Computed values

When RuNi₂Nb₂Ti (I4/mmm) is calculated with BEEF-vdW, the density of states N(E) averaged over approximately E_F ± 0.4 eV is 0.894 states/eV per atom.
We ran r2SCAN meta-GGA on Al₃InSc₂Sb₆ (Pm) and found that its density of states N(E) averaged over approximately E_F ± 0.4 eV is 0.356 states/eV per atom.
When Sc₃SiC (Pm-3m) is calculated with MS-B86bl, the density of states N(E) averaged over approximately E_F ± 0.4 eV is 0.442 states/eV per atom.
We ran OFR2 on PtZr₃Se₈ (P-3m1) (under an applied pressure of 3 GPa) and found that its density of states N(E) averaged over approximately E_F ± 0.4 eV is 0.175 states/eV per atom.